interstitial H near the interface of SiO2 on Si0.5Ge0.5(001) strained to Si, 0.6 Å into the amorphous SiO2 from interface 1, bonded to 2 Si at charge +1, bonded to 1 Si at charge -1
functional: r2SCAN
remark: one site in one model; one charge is only metastable; its rebonding leaves an atom further out short of a bond; the same calculation in HSE06 missed its lab check
(+1/-1) charge transition level above the VBM of Si0.5Ge0.5: -0.05 eV
(0/-1) charge transition level above the VBM of Si0.5Ge0.5: -0.10 eV